* ordered ZrS0.5Se1.25Te0.25 in P3m1: r2SCAN+rVV10 electronic density of states near the Fermi level (within about 0.4 eV) 0.198 states/eV per atom
* Rh5Mg in R32, +2.4% biaxial strain parallel to (0001), zero out-of-plane strain: r²SCAN average nearest-neighbor distance ⟨d_NN⟩ 2.672 Å, minimum distance from Mg to its nearest neighbors 2.714 Å, maximum first-shell bond length around magnesium 2.795 Å
* HfNF in R-3m: BLYP atomic volume 12 Å^3/atom
* SnGeSi in P-3m1, +4.5% biaxial strain in the (0001) plane, other dimensions held: r²SCAN average nearest-neighbor distance ⟨d_NN⟩ 2.509 Å, minimum distance from Si to its nearest neighbors 2.427 Å, maximum first-shell bond length around silicon 2.601 Å
* BiInK2IBr5 in P1: r²SCAN lowest zone-center optical phonon frequency (negative if imaginary) 32.17 cm⁻¹, mean electronic dielectric constant ε_∞ 4.263, polarization-averaged long-wavelength refractive index 2.065
* V3S2 in I4/mmm: rVV10 lowest zone-center optical phonon frequency (negative if imaginary) 80.62 cm⁻¹
* Cu2Si in Immm: HSE06 (remark: without LO-TO splitting) ω_max(Γ) 267 cm⁻¹
* zircon-type bismuth vanadate: PBEsol E_f -2.0 eV atom⁻¹